According to optB86b-vdW, monoclinic ordered Sn0.5Ge0.5F2 (P2_1) has a cell volume per atom of 16.4 Å3/atom.
At the DFT (r2SCAN) level, tetragonal Co2Si2Th (I4/mmm) shows a cell volume per atom of 15.7 Å3/atom.